{"formula": "LaNiSb", "sg": "F-43m", "case": "at 300 K", "xc": "DFT-r2SCAN", "frequency below which heat is carried in 100 nm grains (50%) [cm-1]": 74, "frequency below which heat is carried in 100 nm grains (90%) [cm-1]": 148}
{"formula": "NbFeTe3", "sg": "P21/m, no. 11", "xc": "r2SCAN+rVV10", "net moment [μB per atom]": 0.00}
{"formula": "NiSO4", "sg": "Cmcm, no. 63", "xc": "r2SCAN+U", "percent change of axes for 1 percent of volume (a)": 0.09, "percent change of axes for 1 percent of volume (b)": 0.38, "percent change of axes for 1 percent of volume (c)": 0.53}
{"formula": "In5RhZr", "sg": "P4/mmm, no. 123", "xc": "DFT-r2SCAN", "superconducting gap [meV]": 0.059, "London penetration depth [nm]": 48, "coherence length [nm]": 1900, "Sommerfeld coefficient with phonon enhancement [mJ/(K² mol of formula units)]": 8.1, "states of both spins at Fermi level [per eV per atom]": 0.34, "plasma energy [eV]": 4.9}
{"formula": "SmRu2B2", "sg": "Fddd", "xc": "DFT-r2SCAN", "resistivity at 300 K (a) [μΩ cm]": 120, "resistivity at 300 K (b) [μΩ cm]": 40, "resistivity at 300 K (c) [μΩ cm]": 44}
{"formula": "Ba5SrO6", "sg": "C2/m", "xc": "DFT-r2SCAN", "highest polar longitudinal frequency [cm-1]": 418}
{"formula": "MgHgSe2", "sg": "R3m", "xc": "r2SCAN+rVV10 and r2SCAN", "mean electronic permittivity": 7.18}
{"formula": "Sr2AgAuO4", "sg": "C2/m", "case": "holes", "xc": "r2SCAN + SOC", "Seebeck coefficient at 600 K (doping 1e+18 per cm³) [μV/K]": 740, "Seebeck coefficient at 600 K (doping 1e+19 per cm³) [μV/K]": 542, "Seebeck coefficient at 600 K (doping 1e+20 per cm³) [μV/K]": 345, "Seebeck coefficient at 600 K (doping 1e+21 per cm³) [μV/K]": 160}